{"formula": "F-modified MgO(100) (O → 2 F, 0.7 per nm²), initially bare", "case": "recoil ejection of MgF2 from the surface, MgF2 (bridging ligands included) given a 11.7 eV kick normal to and out of the surface, 4 Mg-O and 5 F-Mg bonds to the surface, Mg lying 1.41 Å below the top atom, 1.41 nm² lateral cell, 0 K, one MD run", "xc": "r2SCAN molecular dynamics", "greatest force pulling the MgF2 back [eV/Å]": 4.69, "rise of the MgF2 at the greatest force [Å]": 1.30, "angle of its flight from the normal (as the MgF2 comes clear) [degrees]": 17, "kinetic energy of its lateral motion (as the MgF2 comes clear) [eV]": 0.05, "kinetic energy of its rotation and vibration (as the MgF2 comes clear) [eV]": 0.41, "kinetic energy of the slab (as the MgF2 comes clear) [eV]": 1.04}